First-principles data

compound & symmetry & case & theory & remark & result \\
\hline
hexagonal CuAg3 & P-6m2 & - & rSCAN & doubtful & average Fermi velocity 12.83 10⁵ m/s \\
cubic HfVF6 & Fm-3m & - & DFT-LDA & - & calculated E_gap 0.98 eV \\
Cs2AuH & R-3m & - & WC & - & E_f -0.23 eV atom⁻¹ \\
monoclinic MgWO4 & - & - & r2SCAN meta-GGA & - & shortest bond length from Mg to its first coordination sphere 2.054 Å; distance from magnesium to the furthest atom in its first coordination sphere 2.158 Å \\
rhombohedral Li4RaSb2 & R-3m & - & r2SCAN meta-GGA & - & electron band mass 0.36 m₀ \\
monoclinic CaLa2TiO6 & C2/m & - & DFT (PBEsol) & - & transverse sound velocity vt of the polycrystalline aggregate 3.001 km/s; Debye temperature from elastic constants 422.9 K \\
Ba2Sr2AsSbBr2 & P2/m & - & r2SCAN meta-GGA & - & ω_max(Γ) of the simulation cell 145.1 cm⁻¹; enthalpy of mixing ΔH_mix from the P2/m end members Sr4AsSbBr2 and Ba4AsSbBr2 19.99 meV atom⁻¹ \\
tetragonal WAs & P4/nmm & - & DFT (PBEsol) & - & lowest q = 0 optical phonon frequency ν_opt (minus sign if imaginary) 104.3 cm⁻¹ \\
CdIn2GeAs4 & I-42m & - & r2SCAN meta-GGA & - & E_f -0.27 eV atom⁻¹ \\
monoclinic WMo2S4Te2 & Cm & - & AK13 & doubtful & electron band mass 0.91 m₀ \\
Mg2Zn3CdSe2Te4 & C2 & - & PET-OMat-S (machine-learned potential) & - & E_f -0.68 eV atom⁻¹ \\
rhombohedral Mg2Cu3Ge & R-3m & - & DFT (PBEsol) & without LO-TO splitting & highest-frequency Γ mode without LO–TO splitting 308 cm⁻¹ \\
tetragonal V2Tl & I4/mmm & in the unit cell of Nb2Tl & r2SCAN meta-GGA & - & lowest q = 0 optical phonon frequency ν_opt (minus sign if imaginary) 87.07 cm⁻¹ \\
tetragonal ZrIr2Zn & P4/mmm & (110) plane strained biaxially by +0.75% & PET-OMat-S (machine-learned potential) & without LO-TO splitting & highest-frequency Γ mode without LO–TO splitting 207 cm⁻¹ \\
BaCu2Ga & C2/m & - & r2SCAN meta-GGA & - & a 7.443 Å; lattice constant b 4.299 Å; unit-cell parameter c 6.137 Å; mass per unit volume 6.180 g/cm³; avg. NN distance rNN 2.653 Å; average distance d_avg from Ba to the 14 nearest atoms 3.560 Å \\
B19 TiAu & Pmma & - & HSE06 hybrid DFT & without LO-TO splitting & highest-frequency Γ mode without LO–TO splitting 227 cm⁻¹ \\
rhombohedral BeCd2ZnS4 & R3m & -1.2% uniaxial strain parallel to [11-20] & DFT (PBEsol) & without LO-TO splitting & highest-frequency Γ mode without LO–TO splitting 603 cm⁻¹ \\
tetragonal RuIrGa2 & P4/mmm & - & LDA (VWN) & - & near-Fermi-level density of states (DOS, window half-width ≈ 0.2 eV) 0.454 states/eV per atom; average Fermi velocity 5.269 10⁵ m/s \\
tetragonal Ca2LaY & P4mm & - & WC & - & E_f 0.04 eV atom⁻¹ \\
rhombohedral La2SnN & R-3m & - & DFT (PBEsol) & doubtful & free-carrier plasma energy in the c direction 1.745 eV; c-axis resistivity–mean free path product 76.30 10⁻¹⁶ Ω m² \\
orthorhombic AlPS4 & I222 & - & GLLB-SC & - & calculated E_gap 4.39 eV \\
hexagonal Hf3AuAl3Si2 & P-62m & - & DFT (PBEsol) & - & incompressibility 142 GPa \\
orthorhombic ordered Fe2As0.5P0.5 & Imma & - & HSE06 hybrid DFT & not the ground state; doubtful: it relaxed to a cell whose proportions differ from the given one's by over 8% & volume per atom 14.0 A^3/atom \\
Pb5SeTe4 & R3m & - & r2SCAN meta-GGA & - & volume per atom 44.2 A^3/atom \\